Computed values

| formula | symmetry | case | functional | remark | result |
|---|---|---|---|---|---|
| niobium arsenide (NbAs) | I41md | on the lattice of NbP | PET-OMAD-S (machine-learned potential) | - | minimum optical phonon frequency ω_min at the Γ point (imaginary modes negative) 159.1 1/cm |
| copper(I) bromide-IV | - | - | PBE+D3(BJ) | - | minimum optical phonon frequency ω_min at the Γ point (imaginary modes negative) 60.28 1/cm |
| MgPb | P4/mmm | +2.4% biaxial strain in the (001) plane | SevenNet-0 (machine-learned potential) | doubtful: it relaxed to a cell whose proportions differ from the given one's by over 8% | minimum optical phonon frequency ω_min at the Γ point (imaginary modes negative) 111.5 1/cm |
| InBN2 | R3m | at 4 GPa | PET-OMat-S (machine-learned potential) | - | minimum optical phonon frequency ω_min at the Γ point (imaginary modes negative) 178.8 1/cm |
| Ga2PAs | Pmn21 | -1% biaxial strain in the (001) plane | GFN1-xTB (tight binding) | - | minimum optical phonon frequency ω_min at the Γ point (imaginary modes negative) 60.93 1/cm |
| MoTiC2 | P-6m2 | - | PBEsol | - | minimum optical phonon frequency ω_min at the Γ point (imaginary modes negative) 287.5 1/cm |
| strontium orthovanadate (Sr3V2O8) | R-3m | +2.4% uniaxial strain along [0001], other dimensions held | PBEsol | - | minimum optical phonon frequency ω_min at the Γ point (imaginary modes negative) -79.94 1/cm; mean high-frequency relative permittivity 3.872; orientationally averaged refractive index in the long-wavelength limit 1.968; birefringence (n_e − n_o) 0.011 |
| RuSi2 | Fm-3m | - | optB88-vdW | - | minimum optical phonon frequency ω_min at the Γ point (imaginary modes negative) 222.2 1/cm |